compound	space group	case	experiment	method	remark	result
RbK2SeF	Pna2_1, No. 33	(112)-oriented surface	-	r2SCAN	-	surface energy 0.3 J/m2
Gd3Bi2O8	Cm	-	-	HSE06	-	calculated band gap 0.7 eV
PbSb2Te4	R-3m, No. 166	-	-	r²SCAN+rVV10	-	energy of formation -0.2 eV/atom
Ba16LaBi8In7O48	Fm-3m, No. 225	-	-	r²SCANh	-	calculated band gap 1.4 eV
HfHg2B	P-3m1, No. 164	-	-	r2SCAN	-	density 14.01 g/cm³; cohesive energy 3.77 eV/atom; states at Fermi level 0.39 per eV per atom
AgMgPS4	Pna21	-	-	r²SCAN+rVV10	-	volume 21 Å³/atom
Ge4As2Te7	R-3m, No. 166	-	-	the study of doping limits (r²SCAN+rVV10, against HSE06's band edges)	-	p-type doping limit above the valence-band top -0.18 eV
Ca8(HTe)(OH)15	Cm	-	-	r²SCAN+rVV10	-	density 2.38 g/cm³; energy above competing phases 40 meV/atom; cohesive energy 4.44 eV/atom
Rh5CuIn6	P-3m1, No. 164	-	-	r²SCAN+rVV10	-	net moment 0.0 μB/atom
Cu3ZnGa2Si5AsP12	I-4, No. 82	-	-	r2SCAN	-	density 3.68 g/cm³; energy above competing phases 28 meV/atom; cohesive energy 3.87 eV/atom
Pb2PdMoO6	P2_1/m, No. 11	-	-	r²SCAN+rVV10	-	net moment 0.0 μB/atom
In8As6Te3	P31m, No. 157	-	-	r²SCAN+rVV10	-	volume 30 Å³/atom
MgZn2SnPN5	P2_1, No. 4	-	-	r²SCAN+rVV10	-	shear modulus 85 GPa; Young's modulus 218 GPa
Sr3MoO6	R-3	(12-32) surface	-	r2SCAN	-	surface energy 0.9 J/m2
SrNd2Os3Si9	Fmm2, No. 42	neutral missing Nd atom (v(Nd))	-	r2SCAN	4f moments left out	change of the net moment by a vacancy 0.00 μB
Cu6HfO8	Fm-3m, No. 225	-	-	r²SCAN+U	-	density 5.90 g/cm³; energy above competing phases 65 meV/atom
TlBa6In2Ta3O18	I4/m, No. 87	-	-	r2SCAN	-	volume 15 Å³/atom
NiAg27Al4	Pm-3m, No. 221	-	-	r2SCAN	-	bulk modulus 109 GPa
PtGeO3	Pnma, No. 62	treated as non-magnetic	-	r²SCAN+U	-	density 8.95 g/cm³
LaCuO2	P2_1/m, No. 11	-	-	r²SCAN+U+rVV10	-	calculated band gap 1.4 eV
NaLiCd2Al2F12	P321, No. 150	-	-	HSE06	-	calculated band gap 7.4 eV
orthorhombic silver gallium sulfide	-	-	AgGaS2 (chalcopyrite, I-42d): bulk modulus = 67 GPa	r²SCAN+rVV10	-	bulk modulus 71 GPa
BiHgO2I	P4mm, No. 99	-	-	r²SCAN+D4	-	net moment 0.0 μB/atom
Pd2AlTe	P4/nmm	-	-	r2SCAN	-	density 7.69 g/cm³; energy above competing phases 36 meV/atom; cohesive energy 4.15 eV/atom; states at Fermi level 0.53 per eV per atom